Computed values

DFT (r2SCAN) gives RbK5Si6B18 in Cm a volume of 13.1 Å³/atom.